Calculated properties

| crystal | symmetry | theory | remark | energy of mixing from CrIr3 and CrAu3 in the Pm-3m structure [meV/atom] |
|---|---|---|---|---|
| Cr2IrAu5 | I4/mmm | DFT-LDA | doubtful: it includes the strain energy of another functional's geometry | 100.2 |